compound	space group	system	functional	remark	hole mass (harmonic mean over directions) [m_e]
La2YSc3O9	P-3m1	-	vdW-DF-C09	-	1.065
In2Ga2Al3As7	I-4m2	same cell size and shape as In2Ga2Al3P7	DFT-r2SCAN	-	0.216
SnCd3Br8	P-6m2	-	GLLB-SC	-	1.874
GaAlN2	Cm	-1.2% biaxial strain in the (100) plane	GLLB-SC	-	0.668
Ta3VO10	Pm	-	DFT-PBEsol	doubtful	2.948
WMoO6	Cmm2	uniaxially strained by +1% along [100]	vdW-DF-C09	doubtful	1.805
Bi5SbTe9	-	freestanding sheet	DFT-PBE	doubtful	0.628
HfSnGe2O8	Cm	same cell size and shape as HfTiGe2O8	DFT-PBE	doubtful	5.199
GaAlP2	P3m1	-	DFT-PBE	-	0.315
SrSe2	I4/mmm	-	WC	doubtful: the gap is so narrow that the bands may be inverted	0.630
defect chalcopyrite HgGa2S4	I-4	-	DFT-PBEsol	-	0.375
Na4SnS4	P-421c	+2% uniaxial strain along [110]	PBEsol+D3(BJ)	-	1.062